Calculated properties

Mo₃GaN₅ [#11] by r2SCAN meta-GGA → enthalpy of formation -0.5 eV atom⁻¹
Cs3Au3Bi2 [C2/c] by r2SCAN meta-GGA → enthalpy of formation -0.4 eV atom⁻¹
VNbTi₂ZrN₅ [#160] by r2SCAN meta-GGA → enthalpy of formation -1.6 eV atom⁻¹
Ru₂SiO₇ [#17] by r2SCAN+rVV10 → enthalpy of formation -1.6 eV atom⁻¹